- Sr6InAl (No. 139), (100) slab, 14.3 Å thick layer: DFT (PBEsol) surface energy per unit area 0.47 J/m^2
- LaY3Ag2 (No. 123), (110) slab, 10.1 Å thick layer: MACE-MPA-0 (machine-learned potential) surface energy per unit area 0.81 J/m^2
- Zr4CoAg (No. 124), (101) slab, 4.1 Å thick layer: DFT (r2SCAN) surface energy per unit area 1.68 J/m^2
- Hf2Co6B (No. 225), (111) slab, 17.2 Å thick layer: DFT (r2SCAN) surface energy per unit area 2.58 J/m^2
- CrB-type strontium monogermanide (No. 63), (001) slab, 18.6 Å thick layer: r2SCAN+SOC surface energy per unit area 0.57 J/m^2
- potassium manganese chloride (No. 127), (100) slab, 6.9 Å thick layer: DFT (r2SCAN) (remark: not the ground state) surface energy per unit area 0.19 J/m^2
- LaYNiCu (Amm2), (010) surface, 11.3 Å film: DFT (r2SCAN) surface energy per unit area 1.13 J/m^2
- CrIr (No. 187), (11-20) slab, 4.0 Å thick layer: r2SCAN+rVV10 (remark: doubtful: the cells may be in different spin or electronic states, so their differences needn't come from the stated change) surface energy per unit area 2.99 J/m^2
- NbFe4B2 (No. 65), (100) slab, 5.0 Å thick layer: hybrid DFT (HSE06) (remark: doubtful: it includes the strain energy of another functional's geometry) surface energy per unit area -0.14 J/m^2
- Ti5C4O (Immm), (001) surface, 15.2 Å film: DFT (PBEsol) surface energy per unit area 3.71 J/m^2
- MgRuAs (No. 189), (10-10) slab, 11.6 Å thick layer: HSE12 (remark: doubtful: it includes the strain energy of another functional's geometry) surface energy per unit area 1.59 J/m^2
- SrPd2Si2 (I4/mmm), (100) surface, 8.5 Å film: AM05 (remark: doubtful: it includes the strain energy of another functional's geometry) surface energy per unit area 1.20 J/m^2